First-principles data

| crystal | space group | system | theory | remark | result |
|---|---|---|---|---|---|
| fluorite CaF2 | - | Cr_i diffusion, path: the lowest for long-range travel, charge +3 | HSE | the supercell may bias an open shell's anisotropy; not checked against measurements | lowest principal component of the activation elastic dipole tensor, transition state minus the orientation average of the ground state (positive if the crystal expands) -2.1 eV; middle eigenvalue of ΔP = P_saddle − ⟨P_ground state⟩, with ⟨ ⟩ the average over orientations (positive for lattice expansion) 1.7 eV; max. principal value of the migration dipole tensor, transition state minus orientational average of the ground state (> 0 for expansion) 10.7 eV |
| aqueous-phase [Cu(C5H10NO2S)(H2O)3]+ | - | octahedral, doublet, ligand bound by 1 amine N, 1 carboxyl O and 1 thioether S; ligand, in any protonation state: L-methioninate | ωB97M-V/SMD//B3LYP-D4 with 12 explicit outer waters | - | Σq_IAO(outer H2O) 0.21 e |
| surface reaction CF2_ads → CF_ads + F_ads on single-crystal Mo(110) | - | - | RPBE//rev-vdW-DF2 | no saddle, as the path falls straight to the products | barrier along the proposed path, relative to the adsorbed reactant 0.04 eV |
| isolated Al(ads) on biaxially strained Cu(110) (ε = −1.5%, compressive) | - | - | GGA-PBEsol | the same calculation in r2SCAN+rVV10 missed its lab check on metal adatoms | Eb of the adatom relative to the free atom (negative = bound) -4.166 eV |
| rearranged form of bare C54-TiSi2(001), after adsorbing 0.6 I per nm² | - | removal of one surface atom as Ti(g), surface unit cell of 1.57 nm² | r2SCAN+rVV10 | not checked against measurements; an upper bound | removal energy at the easiest site found, with any ligands taken from the surface 6.86 eV |
| amorphous In-Zn oxide (In:Zn = 1:1) | - | O atom (neighbours In at 2.08 Å (which has 6 O), In at 2.11 Å (6 O), In at 2.16 Å (5 O)), defect-free, quenched sample 7, 1 eV broadening, energy scale calibrated to ZnO's measured peak | LAK with a full core hole on r2SCAN geometries | such values missed their lab check; a learned potential made the glass | O K-edge absorption threshold (taken at a cross-section of 0.25 Mb) 530.97 eV; O K-edge XAS centroid (528–548 eV) 538.09 eV; O K-edge XANES peak energy (peak 1 of 5) 532.2 eV; energy position of oxygen K-edge XANES peak 2 of 5 534.3 eV; E_peak (O K-edge absorption, peak 3 of 5) 536.5 eV; O K-edge XAS peak position (4th of 5 peaks) 539.5 eV |
| α-GaN | - | Sn dopant on a Ga site paired with a Mn dopant on a Ga site, net spin moment: 4 μB for charge +1, 5 μB for charge 0 | DD-r2SCAN | such values missed their lab check | E(q = +1, Req of q = 0) − E(q = +1, Req of q = +1) 0.64 eV; Huang-Rhys parameter for charge state +1, from the relaxed geometry of charge state 0 12; effective phonon energy at charge +1, +1/0 configuration coordinate 50 meV; E(q = 0, Req of q = +1) − E(q = 0, Req of q = 0) 0.73 eV; Huang-Rhys parameter for charge state 0, from the relaxed geometry of charge state +1 13; effective phonon energy at charge 0, +1/0 configuration coordinate 50 meV |
| baddeleyite-type HfO2 | - | Lu dopant on a Hf site paired with a F dopant on an O site, charge +1, spin 1/2, on the O site with 3 Hf at a mean 2.08 Å, about C1 symmetry, nucleus: Hf with 7 O at 2.06 to 2.18 Å, 2.13 Å from the atom with the most spin | r2SCAN on HSE06 geometries | the isotropic part lacks core polarization | isotropic component of the ¹⁷⁷Hf hyperfine tensor -19.2 MHz; ¹⁷⁷Hf dipolar HFC A_dip (A∥ = A_iso + 2A_dip) 0.71 MHz |
| hexagonal La2O3 | P-3m1 | vanadium (V, which isn't a vacancy) on La's site, net spin 3 μB at charge -1 and 4 μB at charge -2, in a metastable form at charge -1 | r²SCAN | it has rearranged away from the named sites; such values missed their lab check | E(q = -1, Req of q = -2) − E(q = -1, Req of q = -1) 1.09 eV; Huang-Rhys parameter for charge state -1, from the relaxed geometry of charge state -2 34; effective phonon energy at charge -1, -1/-2 configuration coordinate 27 meV; effective phonon energy at charge -2, -1/-2 configuration coordinate 27 meV |
| borosilicate glass (4 B : 15 Si) with a single Ni interstitial | - | charge state +2, EF at midgap, averaged over the lowest-energy site of each cell | r²SCAN | not checked against measurements; the glass is a bond-switching model | formation energy in the Ni-rich limit (bulk Ni reference) 4.40 eV; solution energy relative to a free nickel atom -0.19 eV |
| monoclinic Ga2O3 | - | interstitial H atom paired with a missing Ga atom, Ga site, CN = 4 (O), d_avg = 1.84 Å, M = 1 μB (q = +1), 2 μB (q = 0), metastable at q = +1 | HSE | may be a broken-symmetry spin state; one charge is never the lowest (negative U); the spin is unsure; the carrier's state changes on the way, so the curve is extrapolated; from an extrapolated curve; such barriers missed their lab check, and real ones can be far lower | Eb,n (classical, CC diagram, q = +1 before capture) 1.04 eV |
| W on Hf's site near the interface of amorphous HfO2 on monolayer WS2 | - | 2.2 Å into the amorphous HfO2 from interface 1, at a site bonded to 7 O | HSE06+D3(BJ) | one site in one model; its depth differs with its charge | total spin magnetisation in charge state +2 0.00 μ_B; d(W–O), shortest bond of the W atom, q = +2 1.770 angstrom; IAO charge of the W atom, charge state +2 2.00 e |
| SiH2CH3 on Si-terminated tetragonal MoSi2(112) with 2.4 (CH3)3CN nm⁻² preadsorbed | - | 1.65 nm² surface supercell | r2SCAN+rVV10//rev-vdW-DF2 | the same calculation in rev-vdW-DF2 missed its lab check on clean surfaces | formation energy (gas-phase references: CH4, SiH4, H2) -0.12 eV |
| chlorine-terminated silicon (111) surface with one Cl on each topmost atom | - | one impact of a neutral 25 eV Ar atom, incident along the surface normal, on a trajectory passing 1.72 Å from the Cl atom 2.1 Å above the top and 1.72 Å from the Si atom at the top, substrate at 0 K | r2SCAN molecular dynamics | not checked against measurements; a longer run might end differently; one trajectory, not a mean | number of broken bonds remaining in the slab 0.00 |
| polar orthorhombic Pca21 phase of ZrO2 with selenium on 1.56% of the anion sites | - | Zr32O63Se cell at zero stress, coherent polarization reversal via the tetragonal structure | HSE06 on r2SCAN+rVV10 geometries | not checked against measurements; the tetragonal structure is distorted | polarisation switching barrier 49.7 meV per formula unit |
| gas-phase ligand exchange TiCpCl3 + AlH3 → TiHCl3 + AlH2Cp | - | - | PBE0-D3(BJ)//ωB97X-D3(BJ) | not checked against measurements | molar reaction enthalpy ΔrH at T = 298 K 109.3 kJ/mol |